compound, space group, case, theory, remark, lowest phonon resonance frequency (sharp or broad resonance) in the scattering phase shifts [THz]
α-Al2O3, R-3c, "Sc on Al's site, charge -1, 1 unpaired electron", PBEsol (partly with r2SCAN force constants) + T-matrix, not checked against measurements; the defect's scattering is probably a little low; a charged defect's resonance can depend on the cell's size; leaves out scattering by the defect's spin or reorientation; sensitive to a small gap between the defect's levels, 5.7